First-principles data

[PBEsol] ZnCdNi4O8 (F-43m): total magnetic moment per atom = 0.28 μB/atom
[LDA] CoMnSeTe (P3m1): total magnetic moment per atom = 1.01 μB/atom